compound	system	functional	remark	result
amorphous In-Ga-Zn oxide (In:Ga:Zn = 4:1:1)	O atom (of those within 4 Å) whose 1s level changes most at an O vacancy (charge +2)	LAK with a full core hole on r2SCAN geometries	such values missed their lab check; a learned potential made the glass; some sites include a lasting rearrangement of the glass	SD (1σ) of the shift in O K-edge XANES centroid energy over 16 sites 0.28 eV; first-moment (centroid) shift ΔE of the O K-edge absorption versus the same atom in the defect-free host, mean for the 3 sites coordinated to 2 In and 1 Ga -0.09 eV; shift of the centroid of the O K-edge absorption (relative to the same atom without the defect, mean over the 3 sites where it's bonded to 2 In, 1 Ga and 1 Zn) -0.13 eV; shift of the centroid of the O K-edge absorption (relative to the same atom without the defect, mean over the 3 sites where it's bonded to 3 In) -0.21 eV
indium zinc oxide (amorphous, 1 In per 3 Zn)	O atom (of those within 4 Å) whose 1s level changes most at an O vacancy (charge +2)	r2SCAN with a full core hole	such values missed their lab check; a learned potential made the glass; some sites include a lasting rearrangement of the glass	SD (1σ) of the shift in O K-edge XANES centroid energy over 16 sites 0.22 eV; first-moment (centroid) shift ΔE of the O K-edge absorption versus the same atom in the defect-free host, mean for the 4 sites coordinated to 2 In and 2 Zn 0.01 eV; first-moment (centroid) shift ΔE of the O K-edge absorption versus the same atom in the defect-free host, mean for the 6 sites coordinated to 1 In and 3 Zn -0.02 eV; shift of the centroid of the O K-edge absorption (relative to the same atom without the defect, mean over the 3 sites where it's bonded to 4 Zn) -0.27 eV